First-principles data

Compound	Space group	Case	Functional	Remark	Result
AuRh2Y2 (100) surface	P4/mbm, #127	film thickness 3.6 Å	TM	doubtful	density of states within about 0.2 eV of the Fermi energy 0.655 states/eV per atom
SnY4Zn3	R-3m, #166	-	WC	-	density of states within about 0.2 eV of the Fermi energy 0.747 states/eV per atom
CuSbTi	I4/mmm, #139	-	SG4	-	density of states within about 0.2 eV of the Fermi energy 0.573 states/eV per atom
CaLaS2	P4/mmm	(110) surface, 14.3 Å film	r2SCAN	-	density of states within about 0.2 eV of the Fermi energy 0.353 states/eV per atom
MoNb4W5	P4/mmm, #123	-	HSE06	-	density of states within about 0.2 eV of the Fermi energy 0.442 states/eV per atom
CaLa2Ru	C2/m	(100) surface, 6.3 Å film	r2SCAN	-	density of states within about 0.2 eV of the Fermi energy 0.796 states/eV per atom
NPtV3 (100) surface	C2/m, #12	film thickness 17.6 Å	r2SCAN	-	density of states within about 0.2 eV of the Fermi energy 0.812 states/eV per atom
BiTeY2	R-3m, #166	-	r2SCAN+D3(BJ)-ATM+SOC	-	density of states within about 0.2 eV of the Fermi energy 0.421 states/eV per atom; mean Fermi speed 6.407 10⁵ m/s